| Compound | Case | Method | Remark | Result |
|---|---|---|---|---|
| low-density a-InGaZnO4 model with ρ = 5.53 g·cm⁻³ | O atom (neighbours Zn at 1.90 Å (which has 4 O), Zn at 1.96 Å (4 O), Zn at 1.98 Å (4 O), Zn at 2.05 Å (5 O); 2.6 Å from the defect) at interstitial H (charge -1; as H on metal; nearest metals Zn at 1.6 Å, Zn at 1.7 Å, Zn at 2.5 Å, Zn at 2.9 Å and Zn at 3.1 Å) | r2SCAN ΔSCF | not checked against measurements; a learned potential made the glass; usually not the lowest form at this charge; includes a lasting rearrangement of the glass; without the cell's charged background, about 0.2 eV higher per unit of positive charge | core-level O 1s binding-energy shift (relative to its element's mean in the defect-free film) -0.48 eV |
| OH-covered a-SiO2 with 4.1 OH nm⁻² | reaction O-H* + SiMe3(OMe) → O-SiMe2(OMe)* + CH4 (first ligand exchange), 1.45 nm² cell | ωB97M-V//r2SCAN+rVV10 with a CCSD(T) cluster correction | not checked against measurements; one patch of a glass that a learned potential made; the reference surface relaxed to a lower form | adsorption energy before reaction (negative if bound) -1.05 eV; reaction energy (from the separated reactants to the separated products) -1.68 eV; reaction energy (from the separated reactants to the adsorbed products, before desorption) -1.96 eV; desorption energy of the gaseous product 0.28 eV |